amorphous Ga-Zn oxide (Ga:Zn = 1:1), Ga atom (with a share of the trapped electrons; neighbours O at 1.83, 1.92 and 1.94 Å; nearest metal Zn at 2.35 Å; 3.32 Å from the defect) at interstitial H (charge -1; as a hydroxyl; nearest metals Zn at 2.5 Å, Ga at 2.6 Å, Ga at 2.6 Å, Zn at 2.7 Å and Zn at 2.9 Å)
functional: HSE06 on r²SCAN geometries
remark: such values missed their lab check; a learned potential made the glass; metals trap two of the electrons
NQCC C_Q for Ga-71: -34.1 MHz
quadrupolar asymmetry: 0.14

O interstitial defect in the vicinity of the monoclinic HfO$_2$(001)/a-SiO$_2$ interface, 0.3 Å into the monoclinic HfO2 from interface 2, bonded to 2 Si at charge +2, bonded to 2 Si at charge -2
functional: HSE06
remark: one site in one model; the defect moves or rebonds away from this site; its depth differs with its charge; this method missed its lab check; includes rebonding
ε$_{opt}$(+2→+1) above the m-HfO$_2$ VBM: 5.34 eV
Franck-Condon relaxation energy in charge state +1 after the vertical transition from +2: 4.25 eV
ΔQ between the relaxed geometries of charge states +2 and +1: 6.6 amu^½ Å